Simulation summary

Formula  Symmetry  Case  Theory  Remark  Result
MgO (magnesium monoxide)  -  boron substituting for magnesium (B_Mg), charge 0, spin 1/2, about C3v symmetry, nucleus: Mg with 6 O at 1.96 to 2.13 Å, 4.7 Å from the atom with the most spin, mean of 3 alike  r2SCAN on HSE06 geometries  -  CQ(²⁵Mg) -9.03 MHz; net unpaired spin inside the atomic Voronoi polyhedron 0.004 electrons
beta-trisilicon tetranitride  -  magnesium substituting for silicon (Mg_Si), charge 0, spin 1, about Cs symmetry, nucleus: Mg with 4 N at 1.91 to 2.02 Å, part of the defect, 1.98 Å from the atom with the most spin  DD-PBE0 on HSE06 geometries  the sign means little, as η is near 1  CQ(²⁵Mg) -11.1 MHz
InGaZnO4 (indium gallium zinc oxide)  P2/m  zinc vacancy neighboring magnesium substituting for zinc (V_Zn–Mg_Zn), Ga and Zn ordered in rows, charge -1, spin 1/2, about C1 symmetry, nucleus: Mg with 5 O at 1.98 to 2.09 Å, part of the defect, 4.02 Å from the atom with the most spin  PBEsol on HSE06 geometries  this charge is never the stable one  CQ(²⁵Mg) -4.36 MHz; net unpaired spin inside the atomic Voronoi polyhedron 0.000 electrons
monoclinic HfO2  P21/c  Mg on Hf's site next to a vacancy of O, charge -1, spin 1/2, on the O site with 3 Hf at a mean 2.08 Å, about C1 symmetry, nucleus: Mg with 6 O at 2.03 to 2.33 Å, part of the defect, 4.15 Å from the atom with the most spin  DD-PBE0 on HSE06 geometries  -  CQ(²⁵Mg) 7.96 MHz; net unpaired spin inside the atomic Voronoi polyhedron 0.068 electrons
4H-carborundum  P6_3mc  magnesium substituting for silicon (Mg_Si), 4H polytype, charge -1, spin 1/2, on the quasi-cubic site of Si, about Cs symmetry, nucleus: Mg with 4 C at 2.06 to 2.18 Å, part of the defect, 2.18 Å from the atom with the most spin  HSE06  -  CQ(²⁵Mg) 15.8 MHz; quadrupolar asymmetry parameter ηQ 0.09; net unpaired spin inside the atomic Voronoi polyhedron 0.048 electrons; s-orbital spin population in the atom's PAW sphere -0.003 electrons; PAW-sphere p spin population of the atom 0.015 electrons; d-orbital spin population in the atom's PAW sphere 0.006 electrons
α-quartz silicon(IV) oxide  -  oxygen vacancy neighboring magnesium substituting for silicon (V_O–Mg_Si), charge -1, spin 1/2, about C1 symmetry, nucleus: Mg with 3 O at 1.82 to 1.85 Å, part of the defect, 3.22 Å from the atom with the most spin  DD-PBE0 on HSE06 geometries  -  CQ(²⁵Mg) 31.7 MHz; net unpaired spin inside the atomic Voronoi polyhedron 0.085 electrons
ordered Hf0.5Zr0.5O2  Pc  magnesium substituting for hafnium (Mg_Hf), polar orthorhombic phase, Hf and Zr in alternate (001) planes, charge -1, spin 1/2, about C1 symmetry, nucleus: Mg with 6 O at 2.10 to 2.21 Å, part of the defect, 2.11 Å from the atom with the most spin  HSE06  -  CQ(²⁵Mg) 4.70 MHz; quadrupolar asymmetry parameter ηQ 0.83; net unpaired spin inside the atomic Voronoi polyhedron -0.005 electrons; s-orbital spin population in the atom's PAW sphere -0.001 electrons; PAW-sphere p spin population of the atom -0.001 electrons
Si (elemental silicon)  -  substitutional magnesium (Mg_Si), charge 0, spin 1, about C3v symmetry, nucleus: Mg with 4 Si at 2.49 to 2.61 Å, part of the defect, 2.58 Å from the atom with the most spin  r2SCAN on HSE06 geometries  rough, as it's sensitive to the k-mesh  CQ(²⁵Mg) -11.6 MHz
alpha-aluminum(III) oxide  R-3c  hydrogen interstitial neighboring magnesium substituting for aluminum (H_i–Mg_Al), charge +1, spin 1/2, about C1 symmetry, nucleus: Mg with 6 O at 1.89 to 2.22 Å, part of the defect, 3.34 Å from the atom with the most spin  r2SCAN on HSE06 geometries  this charge is never the stable one  CQ(²⁵Mg) 14.2 MHz; net unpaired spin inside the atomic Voronoi polyhedron 0.000 electrons
GaN (gallium mononitride)  -  nitrogen vacancy neighboring magnesium substituting for gallium (V_N–Mg_Ga), charge +1, spin 1/2, about Cs symmetry, nucleus: Mg with 3 N at 1.99 to 2.01 Å, part of the defect, 3.44 Å from the atom with the most spin  DD-PBE0 on HSE06 geometries  this charge is never the stable one  CQ(²⁵Mg) 26.2 MHz; net unpaired spin inside the atomic Voronoi polyhedron 0.118 electrons
beta-Ga2O3  C2/m  Mg on Ga's site, charge 0, spin 1/2, on the Ga site with 6 O at a mean 2.00 Å, about C1 symmetry, nucleus: Mg with 6 O at 1.98 to 2.15 Å, part of the defect, 2.15 Å from the atom with the most spin  DD-PBE0 on HSE06 geometries  -  CQ(²⁵Mg) 7.15 MHz; net unpaired spin inside the atomic Voronoi polyhedron -0.004 electrons
antiferrodistortive strontium titanium trioxide  -  magnesium substituting for titanium (Mg_Ti), charge -1, spin 1/2, about C1 symmetry, nucleus: Mg with 6 O at 2.02 to 2.10 Å, part of the defect, 2.1 Å from the atom with the most spin  r2SCAN on HSE06 geometries  this charge is never the stable one; some of the distortion may be the host's own  CQ(²⁵Mg) 2.95 MHz; net unpaired spin inside the atomic Voronoi polyhedron 0.002 electrons
bixbyite In2O3  Ia-3  Mg on In's site next to a vacancy of In, charge 0, spin 1, on the In site with 6 O at a mean 2.18 Å and the In site with 6 O at a mean 2.19 Å, about C1 symmetry, nucleus: Mg with 5 O at 2.00 to 2.16 Å, part of the defect, 2.84 Å from the atom with the most spin  PBEsol on HSE06 geometries  -  CQ(²⁵Mg) 8.45 MHz; net unpaired spin inside the atomic Voronoi polyhedron 0.003 electrons
rutile tin(IV) oxide  -  magnesium substituting for tin (Mg_Sn), charge +1, spin 3/2, about Cs symmetry, nucleus: Mg with 6 O at 1.96 to 2.22 Å, part of the defect, 2.18 Å from the atom with the most spin  r2SCAN on HSE06 geometries  a lower, rearranged state exists; the ground state is unsure  CQ(²⁵Mg) 7.69 MHz; net unpaired spin inside the atomic Voronoi polyhedron -0.013 electrons